Computed values

r2SCAN gives WAlSi (P4/nmm) a density of 9.25 g/cm³, an energy above competing phases of 51 meV/atom, a cohesive energy of 5.61 eV/atom and a states at Fermi level of 0.60 per eV per atom. the study of adsorption in HSE06 (starting from r2SCAN's structures) predicts that the (111) surface of NbHfBC (No. 63) has an adsorption energy of H by HSE06 of -0.69 eV. r2SCANh predicts that Ag23CuS8Br8 (Cm) has a formation energy of -0.3 eV/atom. PBEsol gives the (112) surface of Ni₂AcB₂ (No. 139) (spin-restricted) a work function of 3.4 eV.